First-principles data

r²SCAN+rVV10//rev-vdW-DF2 run on reaction Sc(MeCp)3* → Sc(MeCp)2* + (MeCp)* on Al/Sc-terminated Al3Sc(111) precovered with 15.3 Al per nm², A = 2.03 nm² (remark: the same calculation in rev-vdW-DF2 missed its lab check on clean surfaces' barriers; the barrier may be too high, as the path starts above the reactants' lowest state; only an estimate, as no saddle converged) finished: apparent activation barrier, referenced to the gas-phase reactant = -0.22 eV
DFT-r2SCAN run on germanium (space group #227), O interstitial at the 90° Shockley partial dislocation, Burgers vector 1/6⟨112⟩, line along ⟨110⟩, glide plane (111), core structure: glide set, with the single-period reconstruction, one defect per 16.1 Å of line finished: distance between O and its closest neighboring atom at the core, charge 0 = 1.79 Å, Löwdin Q(O), core site, charge state 0 = -0.72 e, lowest-energy site to core center distance (q = 0) = 1.1 Å, excess Voronoi volume, in the undecorated dislocation core, of the lowest-energy site for defect charge 0 = 1.8 %
r²SCAN-D4/SMD//B3LYP-D4 run on aqueous cleavage of the Si-N bond of Si(SiH3)3-NHSiH3 (a cluster model of silicon-rich nitride) by water (helped by H3PO4), reactants plus 3 explicit H2O, etchant conc. 1 M, direct non-adduct route (remark: this method missed its lab check) finished: Gibbs free energy of the reactant complex relative to the separated reactants at 25 °C = 33.1 kJ mol⁻¹, free energy of activation (ΔG‡) measured from the separate reactants for Si-N bond rupture accompanied by Si-O bond formation and hydrogen transfer at 25 °C = 43.7 kJ mol⁻¹, ΔG of the product complex vs. separated reactants (25 °C) = -19.5 kJ mol⁻¹
DFT-PBEsol run on amorphous InGaZnO4 with 6.9 OH per nm², band of the antisymmetric C-H stretch of CH3 bonded to C (6 modes per cell) at the reacting site before the step O-SiH2(NHtBu)* + H2O → O-SiH2(OH)* + tBuNH2 (earlier: SiH2(NHtBu)2 binds at O-H and loses NHtBu as tBuNH2), 1.2 nm² cell (remark: one small patch, and a learned potential made the glass) finished: mean bond distance of the stretching bonds = 1.104 Å
r²SCAN on r²SCAN+rVV10 geometries run on Cl-doped 2H-MoSe2 (P63/mmc) with 1.56% of Se sites substituted (5.0×10²⁰ cm⁻³), bulk van der Waals crystal, ordered neutral dopants, lattice fixed at undoped-host r2SCAN+rVV10 values, 3m site, without spin-orbit coupling (remark: the same calculation in HSE06 missed its lab check; another form is close in energy, and other methods may prefer it) finished: optical mass m_opt of the unperturbed host bands filled to the same electron concentration = 0.668 m_0, unscreened ħω_p (undoped host, rigid bands, same electron concentration) = 1.02 eV
LDA on r²SCAN+rVV10 geometries run on wurtzite-phase Al0.86B0.14N(0001) layer between two aluminum (111) contacts held at the same potential, film: 8 cation layers, single domain, alloy ordering: zigzag minority-cation chains, electrodes: FCC Al strained to film, interfaces: abrupt (remark: the same calculation in r2SCAN+rVV10 missed its lab check; the electrode is strained by up to 5.2%; an electrode reconstructed; includes any change in the interface's bonding) finished: electron barrier change ΔΦn upon polarization switching (away from the electrode minus toward it) = -0.02 eV
ωB97M(2) with measured sublimation enthalpies and rev-vdW-DF2's formation energy of the solid run on reaction MoOCl4(g) + 3 SiH4(g) → MoSi2(s) + SiCl4(g) + 5 H2(g) + H2O(g) (remark: the same calculation in ωB97M-V missed its lab check) finished: enthalpy change of the reaction at 298 K = -5.33 eV
r²SCAN+rVV10 run on HNMe2 adsorbed on Si(100)-(2×1), with one Br on each dimer atom, adsorbed as the whole molecule, 0.85 per square nanometre finished: Q_Bader(adsorbate), net = 0.00 e, shift in the local vacuum level above the surface upon adsorption = -0.03 eV
ωB97M-V//ωB97X-D3(BJ) run on the gas-phase protolysis Rh(EtCp)(CO)2 + N2H4 → Rh(NH2NH)(CO)2 + EtCpH, EtCpH: 1-ethylcyclopentadiene (remark: this method missed its lab check on activation energies) finished: enthalpy barrier at 298 K with respect to the free reactants on the singlet potential energy surface = 122.9 kJ mol⁻¹
DD-PBE0 on HSE06 geometries run on rutile germania, Sb–vacancy defect pair (Sb_{Ge}–v_{Ge}), charge -2, spin 1/2, about C1 symmetry, nucleus: Sb with 6 O at 1.86 to 2.04 Å, part of the defect, 4.44 Å from the atom with the most spin (remark: the isotropic part lacks core polarization) finished: ¹²¹Sb isotropic hyperfine parameter a = -3.37 MHz, axial hyperfine parameter b of ¹²¹Sb (A∥ = A_iso + 2b) = 0.19 MHz
CCSD(T)//ωB97X-D3(BJ) run on gas-phase dissociative electron attachment e⁻ + SnCl3(NHMe) → SnCl3 + NHMe⁻ (remark: not checked against measurements) finished: thermochemical threshold Eth(0 K) = 2.42 eV
r²SCAN molecular dynamics run on GaP (space group F-43m), recoiling P atom, bonded to 4 Ga, 144-atom cell at 0 K, kicked along [-0.08 -1 -0.75], 33° from pointing at a bonded neighbour, on a line that passes 0.6 Å from the P atom 3.8 Å ahead finished: maximum PKA displacement at a recoil energy of 6.91 eV = 1.51 Å, maximum PKA displacement at a recoil energy of 9.95 eV = 2.09 Å, maximum PKA displacement at a recoil energy of 11.9 eV = 2.40 Å, maximum PKA displacement at a recoil energy of 14.3 eV = 2.73 Å, maximum PKA displacement at a recoil energy of 17.2 eV = 3.75 Å, maximum PKA displacement at a recoil energy of 18.8 eV = 5.60 Å
HSE06 on r²SCAN geometries run on a-In-Zn-O (cation ratio In:Zn = 2:1), O atom (bonded to 3 In and 1 Zn; 3.10 Å from the defect) at an O vacancy (charge 0; the missing O was bonded to 2 In and 1 Zn; nearest metals In at 1.5 Å, In at 1.9 Å, Zn at 2.1 Å, Zn at 3.6 Å and In at 3.6 Å) (remark: such values missed their lab check; a learned potential made the glass; includes a lasting rearrangement of the glass) finished: ¹⁷O NMR quadrupolar coupling parameter C_Q = 2.80 MHz
TASK run on interstitial carbon close to the interface of nitridated SiO2 on the polar faces of 4H-SiC, 1.8 Å into the amorphous SiO2 from interface 1, the Si face, (0001), of 4H-SiC against nitrided SiO2, bonded to 1 C + 1 H at charge +2, bonded to 1 C + 2 Si at charge -2 (remark: one site in one model; a metastable level in HSE06; its rebonding leaves an atom further out short of a bond; the defect moves or rebonds away from this site; not converged with the cell's size; the same calculation in HSE06 missed its lab check) finished: Et − Ev (+2/+1), 4H-SiC = 0.48 eV
HSE06-D3(BJ)//r²SCAN+rVV10 run on CuBr(110) facet, reaction Cu(py)2* + Br* → Cu vacancy + CuBr(py)2(g) (py = pyridine) at a top Cu atom (originally bonded to 3 Br), cell area 1.78 nm² (remark: not checked against measurements; the whole slab distorted, so it may not be the real surface) finished: etch product desorption energy = 2.26 eV
r²SCAN on HSE06 geometries run on wurtzite gallium nitride (space group #186), B–Zn defect pair (B_{Ga}–Zn_{Ga}), charge 0, spin 1/2, about C1 symmetry, nucleus: Ga with 4 N at 1.89 to 1.95 Å, 1.94 Å from the atom with the most spin finished: nuclear quadrupole coupling constant (NQCC) of gallium-69 = -18.5 MHz, spin-up minus spin-down electron count in the atom's Voronoi cell = -0.006 electrons
r²SCAN+rVV10 run on one H2 molecule on free-standing monolayer 1H-MoS2 with a vacancy of one Mo and three of its S neighbours (cut from the upper face) (remark: r2SCAN+rVV10 missed its lab check on the few such cases measured; the defect has reconstructed, with an atom moved to another site; one such state, which may not be the lowest) finished: chemisorbed-state energy referenced to the gas phase = 0.191 eV
DD-PBE0 on r²SCAN+rVV10 geometries run on rutile TiO2 with 1 Nd for Ti and 1 interstitial H in 16 formula units, lowest arrangement found, stress-free, space group P1 (remark: not checked against measurements; the rutile cell is partly reconstructed; the rutile cell can't hold a distortion that may lower it; 4f levels left out) finished: calculated band gap Eg = 3.2 eV
TASK run on carbon interstitial close to the amorphous Al2O3/amorphous InGaZn4O7 interface, 1.3 Å into the amorphous Al2O3 from interface 2, bonded to 2 O + 1 Zn at charge +2, bonded to 1 Al + 1 In + 2 O at charge 0 (remark: one site in one model; a metastable level in HSE06; includes a wider rearrangement of the stack; not converged with the cell's size; the same calculation in HSE06 missed its lab check) finished: defect level (+1/0) above EV of a-InGaZn4O7 = 1.90 eV
r²SCAN on HSE06 geometries run on 4H-silicon carbide, Ga–Ga defect pair (Ga_{Si}–Ga_{Si}), 4H polytype, charge -1, spin 1/2, on the hexagonal site of Si and the hexagonal site of Si, about Cs symmetry, nucleus: Si with 4 C at 1.85 to 1.90 Å, 3.56 Å from the atom with the most spin, mean of 2 alike finished: spin-up minus spin-down electron count in the atom's Voronoi cell = -0.001 electrons
DFT-PBEsol run on uncovered (0001) face of ruthenium, band of the symmetric C-H stretch of CH3 bonded to N (3 modes per cell) at the reacting site after the step Ta(NMe2)5 → Ta(NMe2)4* + NMe2*, simulation cell of 1.0 nm² (remark: such values missed their lab check in r2SCAN+rVV10; another conformer than in r2SCAN+rVV10; the product may have lower forms) finished: intensity-weighted band centre (harmonic) = 2839 cm-1
DFT-HSE06 run on N_O defect near the interface between amorphous Al2O3 and the amorphous InGa3Zn2O8 beneath it, layer: amorphous Al2O3, distance from interface 1: 5.2 Å, bonded atoms: 4 Al (remark: one site in one model; a metastable level; includes a wider rearrangement of the stack; this method missed its lab check; includes rebonding) finished: optical (vertical) transition level ε_opt(+3→+2) with respect to the valence band maximum of amorphous InGa3Zn2O8 = 3.64 eV, relaxation energy after the vertical transition from charge +3 to +2 = 1.76 eV, mass-weighted atomic displacement on charge capture or emission, ΔQ (+3/+2) = 11.4 amu^½ Å
HSE06 on r²SCAN geometries run on a-Ga-Zn-O (cation ratio Ga:Zn = 2:1), Zn atom (with a share of the trapped electrons; neighbours O at 1.98, 2.05 and 2.15 Å; nearest metal Zn at 2.45 Å; 4.13 Å from the defect) at interstitial H (charge -1; as a hydroxyl; nearest metals Zn at 2.3 Å, Ga at 2.4 Å, Ga at 2.5 Å, Zn at 2.6 Å and Ga at 3.3 Å) (remark: such values missed their lab check; a learned potential made the glass; it may ionize in a larger cell; metals trap two of the electrons) finished: ⁶⁷Zn quadrupolar coupling constant C_Q = 18.9 MHz, ηQ = 0.73
HSE06 on r²SCAN geometries run on amorphous 2:1:1 indium-gallium-zinc oxide, In atom (neighbours O at 2.07, 2.09, 2.15, 2.17 and 2.24 Å; nearest metal Ga at 3.14 Å; 3.64 Å from the defect) at an O vacancy (charge +2; the missing O was bonded to 2 Ga and 1 Zn; nearest metals Ga at 1.8 Å, Zn at 1.9 Å, Ga at 2.7 Å, Ga at 2.7 Å and Ga at 3.4 Å) (remark: such values missed their lab check, which had only other elements; a learned potential made the glass) finished: ¹¹⁵In nuclear quadrupole coupling constant (C_Q) = -172 MHz, ηQ = 0.62
HSE06 on r²SCAN+rVV10 geometries run on polar orthorhombic HfO2 (space group 29) with cation-site La at 12.5% and compensating O vacancies on 3.12% of the O sublattice, in-plane lattice fixed to the polar phase's (001) plane at 0% biaxial strain, most stable orientation of this phase, one Hf28La4O62 special quasirandom structure (remark: not checked against measurements) finished: calculated band gap Eg (counting any defect levels) = 5.5 eV
DFT-HSE06 run on anatase titanium dioxide, N–N defect pair (N_{O}–N_{O}), charge -1, spin 1/2, about C1 symmetry, nucleus: Ti with 5 O at 1.92 to 2.00 Å and 1 N at 1.97 Å, 1.97 Å from the atom with the most spin (remark: this charge is never the stable one) finished: isotropic hyperfine parameter a for ⁴⁷Ti = 4.01 MHz, A_dip(⁴⁷Ti) (A∥ = A_iso + 2A_dip) = 0.25 MHz, spin-up minus spin-down electron count in the atom's Voronoi cell = -0.014 electrons, s-projected spin magnetization within the atom's PAW sphere = -0.001 electrons, Np↑ − Np↓ in the atom's PAW sphere = -0.002 electrons, integrated d spin density inside the atomic PAW sphere = -0.017 electrons
RPBE//rev-vdW-DF2 run on SiH3CH3 adsorbed on Si-terminated Mo3Si(110) with 17.7 × 10¹⁴ atoms/cm² of predeposited Si, A = 1.35 nm² (remark: the same calculation in rev-vdW-DF2 missed its lab check on clean surfaces; the search may have missed a lower arrangement of the layer; it binds differently on the clean surface) finished: change in adsorption energy relative to the clean surface (positive = weaker binding) = 0.97 eV
r²SCAN+rVV10 run on monoclinic (P21/c) HfO2 with In on 6.25% of the cation sites and compensating vacancies on 1.56% of the O sites, clamped to the polar phase's (111) plane at -2% biaxial strain, in its own lowest orientation, one quasi-random Hf30In2O63 cell (remark: not checked against measurements; the monoclinic phase is strongly distorted) finished: energy difference from the polar Pca2_1 film, E − E_film(Pca2_1) = 9.6 meV per formula unit
r²SCAN+rVV10 run on metal-ferroelectric-metal stack of (001)-oriented P4mm BaTiO3 and Pt(001) electrodes at zero bias, BaO-terminated, 17 cation planes thick, fcc Pt electrodes lattice-matched to the film, sharp monodomain model, top interface's terminal cations fully replaced by Pb, P pointing down, away from the top interface (remark: the same calculation in HSE06 missed its lab check) finished: electron injection barrier at the electrode from which the polarization points away = 0.82 eV, conduction-band offset from the electrode Fermi level (P toward the interface) = 1.13 eV, Φp (P pointing away from the interface) = 1.41 eV, hole injection barrier at the electrode to which the polarization points = 1.10 eV
PBEsol ΔSCF on r²SCAN geometries run on amorphous Ta2O5 between TiN(001) electrodes with 5.2 more O per nm², O atom (bonded to 1 Al at 1.79 Å and 1 Ta at 1.87 Å with an angle of 144°; bonded to the added Al; 2.0 Å into the amorphous Ta2O5 from the electrode's outer plane) at Al on Ti's site (0.3 Å outside the electrode's outer plane) in a stack (remark: atoms' shifts narrowly missed their lab check; one small model of the interface; the shift's zero is unsure by a few tenths of an eV) finished: O 1s BE shift (reference: mean peak position in defect-free amorphous Ta2O5, 3–5.5 Å from the metal) = -0.58 eV, initial-state contribution to the O 1s core-level shift relative to the average line 3 to 5.5 Å from the metal in defect-free amorphous Ta2O5 = -0.60 eV, O 1s ΔBE, final-state part (ref. mean line 3–5.5 Å from the metal in defect-free a-Ta2O5) = 0.02 eV
r²SCAN+rVV10 run on uncovered (111) face of iridium, band of the symmetric Mo-O stretch of O bonded to Ir and Mo (one mode per cell) at the reacting site before the step MoO2Cl* → MoO2* + Cl* (earlier: MoO2Cl2 dissociates at its bond to Cl), simulation cell of 1.0 nm² finished: mean bond distance of the stretching bonds = 1.768 Å, Cartesian interatomic force constant along the bond = 30.5 eV/Å²
transition-state theory on rev-vdW-DF2//r²SCAN+rVV10 run on W(110), with half a layer of O in threefold hollows (2×1), reaction MeOH → OMe* + H* (dissociative adsorption), 1.13 nm² cell (remark: r2SCAN+rVV10 missed its lab check on barriers) finished: base-10 logarithm of the rate constant (s⁻¹) at 100 °C, with the adsorbed state as the initial state = 10.1, base-10 logarithm of the rate constant (s⁻¹) at 200 °C, with the adsorbed state as the initial state = 10.7, base-10 logarithm of the rate constant (s⁻¹) at 300 °C, with the adsorbed state as the initial state = 11.1, base-10 logarithm of the rate constant (s⁻¹) at 400 °C, with the adsorbed state as the initial state = 11.4